Simulation summary

- Chevrel phase LuMo6S8, r2SCAN structure: LAK + Boltzmann transport with a constant mean free path (remark: the same calculation in r2SCAN missed its lab check; so anisotropic that a polycrystal's value can lie far from the mean) normal Hall coefficient at 295 K (low field along a, negative for n-type conduction) 12.0 ×10⁻¹⁰ m³/C, low-field ordinary Hall coefficient R_H at 295 K for B ∥ c 24.6 ×10⁻¹⁰ m³/C, ordinary Hall coefficient R_0 in the weak-field limit at 295 K, averaged over directions (negative for electron-like carriers) 16.2 ×10⁻¹⁰ m³/C
- CsCl-type RuTi, r2SCAN structure: PBEsol + Boltzmann transport with a constant relaxation time (remark: the same calculation in r2SCAN missed its lab check on Hall coefficients for a constant mean free path) ordinary Hall effect (OHE) coefficient at 295 K (weak field, negative for electrons) 4.14 ×10⁻¹⁰ m³/C
- Li7Pb2 in P-3m1, r2SCAN structure: HSE06 + Boltzmann transport with a constant mean free path (remark: the same calculation in r2SCAN missed its lab check; so anisotropic that a polycrystal's value can lie far from the mean) normal Hall coefficient at 295 K (low field along a, negative for n-type conduction) 9.81 ×10⁻¹⁰ m³/C, low-field ordinary Hall coefficient R_H at 295 K for B ∥ c 8.45 ×10⁻¹⁰ m³/C, ordinary Hall coefficient R_0 in the weak-field limit at 295 K, averaged over directions (negative for electron-like carriers) 9.35 ×10⁻¹⁰ m³/C
- γ-zirconium monohydride in P4_2/mmc, r2SCAN structure: HSE06 + Boltzmann transport with a constant relaxation time (remark: the same calculation in r2SCAN missed its lab check on Hall coefficients for a constant mean free path; the mean Hall coefficient's sign depends on the scattering that is assumed; so anisotropic that a polycrystal's value can lie far from the mean) normal Hall coefficient at 295 K (low field along a, negative for n-type conduction) -0.295 ×10⁻¹⁰ m³/C, low-field ordinary Hall coefficient R_H at 295 K for B ∥ c 1.82 ×10⁻¹⁰ m³/C, ordinary Hall coefficient R_0 in the weak-field limit at 295 K, averaged over directions (negative for electron-like carriers) 0.411 ×10⁻¹⁰ m³/C
- niobium indium carbide MAX phase, r2SCAN structure: r2SCAN + Boltzmann transport with a constant mean free path (remark: this method missed its lab check) normal Hall coefficient at 295 K (low field along a, negative for n-type conduction) -1.35 ×10⁻¹⁰ m³/C, low-field ordinary Hall coefficient R_H at 295 K for B ∥ c -0.037 ×10⁻¹⁰ m³/C, ordinary Hall coefficient R_0 in the weak-field limit at 295 K, averaged over directions (negative for electron-like carriers) -0.916 ×10⁻¹⁰ m³/C
- RhAs in Pnma, r2SCAN structure, axes b < a < c: r2SCAN + Boltzmann transport with a constant relaxation time (remark: this method missed its lab check on Hall coefficients for a constant mean free path; the mean Hall coefficient's sign depends on the scattering that is assumed) normal Hall coefficient at 295 K (low field along a, negative for n-type conduction) 2.18 ×10⁻¹⁰ m³/C, normal Hall coefficient at 295 K (low field along b, negative for n-type conduction) -0.118 ×10⁻¹⁰ m³/C, low-field ordinary Hall coefficient R_H at 295 K for B ∥ c 7.21 ×10⁻¹⁰ m³/C, ordinary Hall coefficient R_0 in the weak-field limit at 295 K, averaged over directions (negative for electron-like carriers) 3.09 ×10⁻¹⁰ m³/C
- Sr3Tl5 in Cmcm, r2SCAN structure, axes b < a < c: r2SCAN+SOC + Boltzmann transport with a constant relaxation time (remark: the same calculation in r2SCAN missed its lab check on Hall coefficients for a constant mean free path; a component's sign depends on the scattering that is assumed) normal Hall coefficient at 295 K (low field along a, negative for n-type conduction) 2.37 ×10⁻¹⁰ m³/C, normal Hall coefficient at 295 K (low field along b, negative for n-type conduction) -0.046 ×10⁻¹⁰ m³/C, low-field ordinary Hall coefficient R_H at 295 K for B ∥ c -0.620 ×10⁻¹⁰ m³/C, ordinary Hall coefficient R_0 in the weak-field limit at 295 K, averaged over directions (negative for electron-like carriers) 0.566 ×10⁻¹⁰ m³/C
- Al2LiRh in Fm-3m, r2SCAN structure: LAK + Boltzmann transport with a constant mean free path (remark: the same calculation in r2SCAN missed its lab check) ordinary Hall effect (OHE) coefficient at 295 K (weak field, negative for electrons) 0.594 ×10⁻¹⁰ m³/C
- Be3Nb in R-3m, r2SCAN structure: r2SCAN+SOC + Boltzmann transport with a constant relaxation time (remark: the same calculation in r2SCAN missed its lab check on Hall coefficients for a constant mean free path) normal Hall coefficient at 295 K (low field along a, negative for n-type conduction) 0.331 ×10⁻¹⁰ m³/C, low-field ordinary Hall coefficient R_H at 295 K for B ∥ c -4.77 ×10⁻¹⁰ m³/C, ordinary Hall coefficient R_0 in the weak-field limit at 295 K, averaged over directions (negative for electron-like carriers) -1.37 ×10⁻¹⁰ m³/C
- Ba2Nb5O9 in P4/mmm, r2SCAN structure: r2SCAN + Boltzmann transport with a constant relaxation time (remark: this method missed its lab check on Hall coefficients for a constant mean free path; so anisotropic that a polycrystal's value can lie far from the mean) normal Hall coefficient at 295 K (low field along a, negative for n-type conduction) -6.82 ×10⁻¹⁰ m³/C, low-field ordinary Hall coefficient R_H at 295 K for B ∥ c -3.31 ×10⁻¹⁰ m³/C, ordinary Hall coefficient R_0 in the weak-field limit at 295 K, averaged over directions (negative for electron-like carriers) -5.65 ×10⁻¹⁰ m³/C
- Cu4La3O2P4 in I4/mmm, r2SCAN structure: HSE06 + Boltzmann transport with a constant mean free path (remark: the same calculation in r2SCAN missed its lab check; a component's sign depends on the scattering that is assumed; may not be converged; so anisotropic that a polycrystal's value can lie far from the mean) normal Hall coefficient at 295 K (low field along a, negative for n-type conduction) 15.8 ×10⁻¹⁰ m³/C, low-field ordinary Hall coefficient R_H at 295 K for B ∥ c 2.59 ×10⁻¹⁰ m³/C, ordinary Hall coefficient R_0 in the weak-field limit at 295 K, averaged over directions (negative for electron-like carriers) 11.4 ×10⁻¹⁰ m³/C
- Ga12PdY4 in Im-3m, r2SCAN structure: r2SCAN+SOC + Boltzmann transport with a constant mean free path (remark: the same calculation in r2SCAN missed its lab check) ordinary Hall effect (OHE) coefficient at 295 K (weak field, negative for electrons) 8.06 ×10⁻¹⁰ m³/C
- B4Mg2Ru5 in Pbam, r2SCAN structure, axes c < a < b: LAK + Boltzmann transport with a constant relaxation time (remark: the same calculation in r2SCAN missed its lab check on Hall coefficients for a constant mean free path; a component's sign depends on the scattering that is assumed; so anisotropic that a polycrystal's value can lie far from the mean) normal Hall coefficient at 295 K (low field along a, negative for n-type conduction) 4.35 ×10⁻¹⁰ m³/C, normal Hall coefficient at 295 K (low field along b, negative for n-type conduction) 5.16 ×10⁻¹⁰ m³/C, low-field ordinary Hall coefficient R_H at 295 K for B ∥ c 2.98 ×10⁻¹⁰ m³/C, ordinary Hall coefficient R_0 in the weak-field limit at 295 K, averaged over directions (negative for electron-like carriers) 4.16 ×10⁻¹⁰ m³/C
- A15 HgZr3, r2SCAN structure: r2SCAN + Boltzmann transport with a constant relaxation time (remark: this method missed its lab check on Hall coefficients for a constant mean free path) ordinary Hall effect (OHE) coefficient at 295 K (weak field, negative for electrons) 1.06 ×10⁻¹⁰ m³/C
- HgIn in R-3m, r2SCAN structure: HSE06 + Boltzmann transport with a constant relaxation time (remark: the same calculation in r2SCAN missed its lab check on Hall coefficients for a constant mean free path) normal Hall coefficient at 295 K (low field along a, negative for n-type conduction) -0.431 ×10⁻¹⁰ m³/C, low-field ordinary Hall coefficient R_H at 295 K for B ∥ c -0.287 ×10⁻¹⁰ m³/C, ordinary Hall coefficient R_0 in the weak-field limit at 295 K, averaged over directions (negative for electron-like carriers) -0.383 ×10⁻¹⁰ m³/C
- Mo2OsB2 in Pnnm, r2SCAN structure, axes c < a < b: r2SCAN+SOC + Boltzmann transport with a constant relaxation time (remark: the same calculation in r2SCAN missed its lab check on Hall coefficients for a constant mean free path) normal Hall coefficient at 295 K (low field along a, negative for n-type conduction) -1.64 ×10⁻¹⁰ m³/C, normal Hall coefficient at 295 K (low field along b, negative for n-type conduction) -0.514 ×10⁻¹⁰ m³/C, low-field ordinary Hall coefficient R_H at 295 K for B ∥ c 2.24 ×10⁻¹⁰ m³/C, ordinary Hall coefficient R_0 in the weak-field limit at 295 K, averaged over directions (negative for electron-like carriers) 0.029 ×10⁻¹⁰ m³/C
- B2IrMo2 in Pnnm, r2SCAN structure, axes c < a < b: r2SCAN+SOC + Boltzmann transport with a constant relaxation time (remark: the same calculation in r2SCAN missed its lab check on Hall coefficients for a constant mean free path; the mean Hall coefficient's sign depends on the scattering that is assumed) normal Hall coefficient at 295 K (low field along a, negative for n-type conduction) -3.92 ×10⁻¹⁰ m³/C, normal Hall coefficient at 295 K (low field along b, negative for n-type conduction) -10.5 ×10⁻¹⁰ m³/C, low-field ordinary Hall coefficient R_H at 295 K for B ∥ c 1.34 ×10⁻¹⁰ m³/C, ordinary Hall coefficient R_0 in the weak-field limit at 295 K, averaged over directions (negative for electron-like carriers) -4.36 ×10⁻¹⁰ m³/C
- Ge2Ru2Y in I4/mmm, r2SCAN structure: HSE06 + Boltzmann transport with a constant mean free path (remark: the same calculation in r2SCAN missed its lab check) normal Hall coefficient at 295 K (low field along a, negative for n-type conduction) 2.92 ×10⁻¹⁰ m³/C, low-field ordinary Hall coefficient R_H at 295 K for B ∥ c -0.718 ×10⁻¹⁰ m³/C, ordinary Hall coefficient R_0 in the weak-field limit at 295 K, averaged over directions (negative for electron-like carriers) 1.71 ×10⁻¹⁰ m³/C
- Sr2PbGe2 in Cmmm, r2SCAN structure, axes a < c < b: HSE06 + Boltzmann transport with a constant mean free path (remark: the same calculation in r2SCAN missed its lab check; a component's sign depends on the scattering that is assumed) normal Hall coefficient at 295 K (low field along a, negative for n-type conduction) 3.58 ×10⁻¹⁰ m³/C, normal Hall coefficient at 295 K (low field along b, negative for n-type conduction) 0.480 ×10⁻¹⁰ m³/C, low-field ordinary Hall coefficient R_H at 295 K for B ∥ c 6.11 ×10⁻¹⁰ m³/C, ordinary Hall coefficient R_0 in the weak-field limit at 295 K, averaged over directions (negative for electron-like carriers) 3.39 ×10⁻¹⁰ m³/C
- GaMgY in P-62m, r2SCAN structure: r2SCAN + Boltzmann transport with a constant mean free path (remark: this method missed its lab check; the mean Hall coefficient's sign depends on the scattering that is assumed; the bands' parts of the mean Hall coefficient nearly cancel, so unequal scattering could change even its sign; so anisotropic that a polycrystal's value can lie far from the mean) normal Hall coefficient at 295 K (low field along a, negative for n-type conduction) -75.3 ×10⁻¹⁰ m³/C, low-field ordinary Hall coefficient R_H at 295 K for B ∥ c 93.3 ×10⁻¹⁰ m³/C, ordinary Hall coefficient R_0 in the weak-field limit at 295 K, averaged over directions (negative for electron-like carriers) -19.1 ×10⁻¹⁰ m³/C
- Cu2Si2Y in I4/mmm, r2SCAN structure: LAK + Boltzmann transport with a constant relaxation time (remark: the same calculation in r2SCAN missed its lab check on Hall coefficients for a constant mean free path) normal Hall coefficient at 295 K (low field along a, negative for n-type conduction) 1.68 ×10⁻¹⁰ m³/C, low-field ordinary Hall coefficient R_H at 295 K for B ∥ c 0.677 ×10⁻¹⁰ m³/C, ordinary Hall coefficient R_0 in the weak-field limit at 295 K, averaged over directions (negative for electron-like carriers) 1.35 ×10⁻¹⁰ m³/C
- BNi4Y in P6/mmm, r2SCAN structure: LAK + Boltzmann transport with a constant mean free path (remark: the same calculation in r2SCAN missed its lab check; a component's sign depends on the scattering that is assumed; so anisotropic that a polycrystal's value can lie far from the mean) normal Hall coefficient at 295 K (low field along a, negative for n-type conduction) 0.781 ×10⁻¹⁰ m³/C, low-field ordinary Hall coefficient R_H at 295 K for B ∥ c -0.873 ×10⁻¹⁰ m³/C, ordinary Hall coefficient R_0 in the weak-field limit at 295 K, averaged over directions (negative for electron-like carriers) 0.230 ×10⁻¹⁰ m³/C
- Pt2CuIn in P4/mmm, r2SCAN structure: LAK + Boltzmann transport with a constant mean free path (remark: the same calculation in r2SCAN missed its lab check) normal Hall coefficient at 295 K (low field along a, negative for n-type conduction) 1.47 ×10⁻¹⁰ m³/C, low-field ordinary Hall coefficient R_H at 295 K for B ∥ c 7.69 ×10⁻¹⁰ m³/C, ordinary Hall coefficient R_0 in the weak-field limit at 295 K, averaged over directions (negative for electron-like carriers) 3.54 ×10⁻¹⁰ m³/C
- Al2CaGe2 in P-3m1, r2SCAN structure: r2SCAN+SOC + Boltzmann transport with a constant mean free path (remark: the same calculation in r2SCAN missed its lab check; its Fermi surface is small, so slight doping could change this greatly; the mean Hall coefficient's sign depends on the scattering that is assumed; so anisotropic that a polycrystal's value can lie far from the mean) normal Hall coefficient at 295 K (low field along a, negative for n-type conduction) -41.6 ×10⁻¹⁰ m³/C, low-field ordinary Hall coefficient R_H at 295 K for B ∥ c -83.5 ×10⁻¹⁰ m³/C, ordinary Hall coefficient R_0 in the weak-field limit at 295 K, averaged over directions (negative for electron-like carriers) -55.6 ×10⁻¹⁰ m³/C
- B2 CdSc: r2SCAN + Boltzmann transport with electron-phonon scattering (remark: this method missed its lab check on Hall coefficients for a constant mean free path; may not be converged) ordinary Hall effect (OHE) coefficient at 295 K (weak field, negative for electrons) 0.134 ×10⁻¹⁰ m³/C, μ_Hall (T = 295 K, e-ph scattering only) 0.73 cm²/Vs
- S7Y5 in C2/m, r2SCAN structure, axes b < c < a: r2SCAN + Boltzmann transport with a constant mean free path (remark: this method missed its lab check; a component's sign depends on the scattering that is assumed; so anisotropic that a polycrystal's value can lie far from the mean) ordinary Hall coefficient R_0 in the weak-field limit at 295 K, averaged over directions (negative for electron-like carriers) -3.68 ×10⁻¹⁰ m³/C
- AlPPt5 in P4/mmm, r2SCAN structure: HSE06 + Boltzmann transport with a constant mean free path (remark: the same calculation in r2SCAN missed its lab check; a component's sign depends on the scattering that is assumed) normal Hall coefficient at 295 K (low field along a, negative for n-type conduction) -0.014 ×10⁻¹⁰ m³/C, low-field ordinary Hall coefficient R_H at 295 K for B ∥ c 6.29 ×10⁻¹⁰ m³/C, ordinary Hall coefficient R_0 in the weak-field limit at 295 K, averaged over directions (negative for electron-like carriers) 2.09 ×10⁻¹⁰ m³/C
- GeLuPd2 in Pnma, r2SCAN structure, axes c < b < a: PBEsol + Boltzmann transport with a constant mean free path (remark: the same calculation in r2SCAN missed its lab check) normal Hall coefficient at 295 K (low field along a, negative for n-type conduction) -2.31 ×10⁻¹⁰ m³/C, normal Hall coefficient at 295 K (low field along b, negative for n-type conduction) -2.95 ×10⁻¹⁰ m³/C, low-field ordinary Hall coefficient R_H at 295 K for B ∥ c -10.4 ×10⁻¹⁰ m³/C, ordinary Hall coefficient R_0 in the weak-field limit at 295 K, averaged over directions (negative for electron-like carriers) -5.23 ×10⁻¹⁰ m³/C
- Al2Hf6Pt in P-62m, r2SCAN structure: LAK + Boltzmann transport with a constant relaxation time (remark: the same calculation in r2SCAN missed its lab check on Hall coefficients for a constant mean free path; so anisotropic that a polycrystal's value can lie far from the mean) normal Hall coefficient at 295 K (low field along a, negative for n-type conduction) -3.04 ×10⁻¹⁰ m³/C, low-field ordinary Hall coefficient R_H at 295 K for B ∥ c 14.7 ×10⁻¹⁰ m³/C, ordinary Hall coefficient R_0 in the weak-field limit at 295 K, averaged over directions (negative for electron-like carriers) 2.86 ×10⁻¹⁰ m³/C
- CuGe6Y2 in Amm2, r2SCAN structure, axes b < a < c: r2SCAN + Boltzmann transport with a constant relaxation time (remark: this method missed its lab check on Hall coefficients for a constant mean free path) normal Hall coefficient at 295 K (low field along a, negative for n-type conduction) 2.88 ×10⁻¹⁰ m³/C, normal Hall coefficient at 295 K (low field along b, negative for n-type conduction) 8.89 ×10⁻¹⁰ m³/C, low-field ordinary Hall coefficient R_H at 295 K for B ∥ c 1.83 ×10⁻¹⁰ m³/C, ordinary Hall coefficient R_0 in the weak-field limit at 295 K, averaged over directions (negative for electron-like carriers) 4.53 ×10⁻¹⁰ m³/C
- Pd7Ga3 in C2/m, r2SCAN structure, axes b < c < a: PBEsol + Boltzmann transport with a constant relaxation time (remark: the same calculation in r2SCAN missed its lab check on Hall coefficients for a constant mean free path; so anisotropic that a polycrystal's value can lie far from the mean) ordinary Hall coefficient R_0 in the weak-field limit at 295 K, averaged over directions (negative for electron-like carriers) 1.03 ×10⁻¹⁰ m³/C
- B2CIr2La in I4/mmm, r2SCAN structure: HSE06 + Boltzmann transport with a constant relaxation time (remark: the same calculation in r2SCAN missed its lab check on Hall coefficients for a constant mean free path) normal Hall coefficient at 295 K (low field along a, negative for n-type conduction) 3.45 ×10⁻¹⁰ m³/C, low-field ordinary Hall coefficient R_H at 295 K for B ∥ c 0.841 ×10⁻¹⁰ m³/C, ordinary Hall coefficient R_0 in the weak-field limit at 295 K, averaged over directions (negative for electron-like carriers) 2.58 ×10⁻¹⁰ m³/C